Simulation summary

r2SCAN+rVV10 gives the clean Ir(100) surface after uptake of 13.6 N atoms/nm² (1.18 nm² cell) (remark: a rebuilt layer, which a real surface needn't reach) a mean Bader charge before the modification (surface Ir bonded to 2 N of the added atoms) of -0.03 e, a mean Bader charge after the modification (surface Ir bonded to 2 N of the added atoms) of 0.51 e, a mean length of the intact back bonds to Ir before the modification (surface Ir bonded to 2 N of the added atoms) of 2.677 Å and a mean length of the intact back bonds to Ir after the modification (surface Ir bonded to 2 N of the added atoms) of 2.761 Å.

r2SCAN+rVV10 gives initially pristine α-Al₂O₃(11̄02) with HBr adsorbed at 8.2 nm⁻² (1.22 nm² cell) (remark: a rebuilt layer, which a real surface needn't reach) a mean Bader charge before the modification (surface Al bonded to 1 Br of the added atoms) of 2.58 e, a mean Bader charge after the modification (surface Al bonded to 1 Br of the added atoms) of 2.57 e, a mean length of the intact back bonds to O before the modification (surface Al bonded to 1 Br of the added atoms) of 1.869 Å and a mean length of the intact back bonds to O after the modification (surface Al bonded to 1 Br of the added atoms) of 1.930 Å.